DFT results

[G0W0 and the Wannier-Mott model, for the lowest exciton, which may be dark or indirect] chalcopyrite LiInTe2, using the r2SCAN-rVV10 relaxed structure (remark: with the binding by the Wannier–Mott model): calculated optical gap = 2.69 eV [measured: band gap = 1.5 eV (tetragonal, direct)]